(112)-oriented ordered MgSe0.2S0.8 surface [I4/mmm], outermost layer MgS, subsurface MgS, MgS and MgS, from the bulk band edges by HSE06 -> valence band maximum below the vacuum level 5.9 eV
(010)-oriented C24H22Na2O12P4 surface [P-1], outermost layer O, subsurface H, H, C (out of CO) and O, from the bulk band edges by HSE06 -> valence band maximum below the vacuum level 7.1 eV
SnGeO4 [Cmmm], (100) surface, ending in O over SnGeO2, from the bulk band edges by r²SCAN -> valence band maximum below the vacuum level 8.7 eV
YP3O9 [P21/m], (001) surface, ending in YO over O and P, from the bulk band edges by r²SCAN -> valence band maximum below the vacuum level 7.0 eV
(100)-oriented CaGeSiO5 surface [C2/c], outermost layer O, subsurface O and CaGeSiO, from the bulk band edges by r²SCAN -> valence band maximum below the vacuum level 7.3 eV
(001)-oriented Ag2P2O7 surface [C2/m], outermost layer half a plane of Ag, subsurface 2 O, from the bulk band edges by r²SCAN -> valence band maximum below the vacuum level 7.2 eV
C7H8BNO2 [P212121], (010) surface, ending in H (out of H2N) over 2 H (out of H2O), C (out of CH), C2H (out of C3H2), O, CH (out of C3H2), H (out of CH), 2 C, B, H, O (out of H2O), HN (out of H2N) and C, from the bulk band edges by r2SCAN+rVV10 -> valence band maximum below the vacuum level 5.7 eV
(110)-oriented Cs2Ge2Se5 surface [C2/c], outermost layer Cs, subsurface Se and 2 Se, from the bulk band edges by HSE06 -> valence band maximum below the vacuum level 4.8 eV
(100)-oriented LaCrSe3 surface [Pnma], outermost layer Se, subsurface La, from the bulk band edges by r²SCAN -> valence band maximum below the vacuum level 5.1 eV
(10-1)-oriented C10H14N2O8P2Zn2 surface [P21/c], outermost layer H, subsurface O (out of HO2), 2 H, half a plane of H and HO2, from the bulk band edges by r2SCAN+rVV10 -> valence band maximum below the vacuum level 6.4 eV
(101)-oriented Bi2B8O15 surface [P-1], outermost layer B, subsurface half a plane of O, half a plane of B, half a plane of O, O and O, from the bulk band edges by r²SCAN -> valence band maximum below the vacuum level 6.6 eV
(001)-oriented Ca2TiO4 surface [Fddd], outermost layer 2 O, subsurface Ca2Ti, from the bulk band edges by HSE06 -> valence band maximum below the vacuum level 7.6 eV
(11-2)-oriented MnVF5 surface [C2/c], outermost layer 2 F, subsurface F, from the bulk band edges by HSE06 -> valence band maximum below the vacuum level 7.4 eV
(20-1)-oriented ZnSiAsP surface [Cc], outermost layer ZnP, subsurface SiAs, from the bulk band edges by HSE06 -> valence band maximum below the vacuum level 5.5 eV
(10-11)-oriented Na2Hf(OH)6 surface [R-3], outermost layer H, subsurface O and Na, from the bulk band edges by HSE06 -> valence band maximum below the vacuum level 6.2 eV
(01-11)-oriented Al4Cr2O9 surface [P-3c1], outermost layer half a plane of O, subsurface Al, half a plane of O and O, from the bulk band edges by r2SCAN+U -> valence band maximum below the vacuum level 6.3 eV